Simulation summary

compound  system  theory  remark  p-projected spin magnetization within the atom's PAW sphere [electrons]
low quartz (silica)  $\mathrm{Ag_{Si}}$, charge 0, spin 1/2, about C2 symmetry, nucleus: O with 1 Si at 1.65 Å and 1 Ag at 2.05 Å, with the most spin, mean of 2 alike  HSE06  HSE06, which gave the structure, may spread the hole too far  0.392
monoclinic hafnium oxide  $\mathrm{H_{i}}$–$\mathrm{N_{i}}$ complex, charge +1, spin 1/2, about C1 symmetry, nucleus: O with 4 Hf at 2.15 to 2.27 Å, 2.58 Å from the atom with the most spin  HSE06  this charge is never the stable one  0.031
beta-silicon nitride  $\mathrm{O_{N}}$, charge -2, spin 1/2, on the N site with 3 Si at a mean 1.74 Å, about C1 symmetry, nucleus: O with 2 Si at 1.65 to 1.68 Å, part of the defect, 1.65 Å from the atom with the most spin  HSE06  this charge is never the stable one  0.034